GGA-PBE gives LuY2LaO6 (space group No. 8) ((100) plane strained biaxially by +0.75%) a calculated lowest direct bandgap of 3.729 eV.